Calculated properties

Calculations on CH₂CHCH₂-precovered (2.9 nm⁻²) Al/Ir-terminated IrAl(110) with AlH₃(N(CH₃)₃) adsorbed (cell cross-section 1.02 nm^2) with rev-vdW-DF2 (remark: a bond is so stretched that an adsorbate may be little more than its pieces) yield a Bader charge on the adsorbate (net) of 0.82 e, an adsorbate-induced work function change of -1.39 eV and a highest harmonic vibrational frequency of the adsorbate of 3055 1/cm. With rev-vdW-DF2, we obtain for SiH2I2 adsorbed on Si-terminated NbSi2(10-12) precovered with 7.8 CH3 per nm² (1.53 nm² cell) (remark: the surface itself rearranges; an adsorbed state may be short-lived; it may split as it lands; may include a further rebuilding of the surface) a Bader charge on the adsorbate (net) of 0.02 e, an adsorbate-induced work function change of 0.09 eV and a highest harmonic vibrational frequency of the adsorbate of 2188 1/cm. Calculations on CH₃(ads) on Mo(321) precovered with cyclopentadienyl (Cp) groups at 2.4 per nm² (cell cross-section 1.67 nm^2) with rev-vdW-DF2 (remark: the layer has a lower arrangement that the search missed) yield a Bader charge on the adsorbate (net) of -0.49 e, an adsorbate-induced work function change of 0.00 eV and a highest harmonic vibrational frequency of the adsorbate of 2973 1/cm. Calculations on MeOH adsorbed on fluorinated MgO(111), with 13.1 bridging F per nm² (non-dissociative adsorption, θ = 1.09 nm⁻²) with r2SCAN+rVV10 yield a Bader charge on the adsorbate (net, positive for electron loss) of 0.01 e and a vacuum-level change caused by the adsorbate of -0.42 eV.